First-principles data

Task: estimate the diffusion Monte Carlo on cohesion (with LDA's fixed nodes, against r2SCAN) result for Gd2S3-type Y2O3 [Pnma].
Answer: DMC correction to the cohesive energy 0.08 eV/atom

Q: What does r²SCAN give for a (011) slab of Bi₅Pd₆Ca₃ [Immm, #71] (remark: perhaps lowered by a distortion)?
A: The surface energy σ is 0.60 J/m2.

Q: What does r²SCAN give for a (110) slab of Ir₆Mg₂B [Fm3̄m, #225]?
A: The surface energy σ is 2.23 J/m2.

Q: What does r²SCAN give for LaCa₃H₈ [Pm3̄m, #221] (wavelength: 633, thickness: 10)?
A: The minimum principal-axis plasma energy ħω_p,min is 2.68 eV, the ωp,mid/ωp,max (principal values) is 1, the spectral width of the transparent region above the lowest plasmon frequency is 0.58 eV, the reflectance (633 nm) is 8 %, the negative of the ratio of the real to the imaginary part of the permittivity at 633 nm is 0.00 and the lightness L* is 31.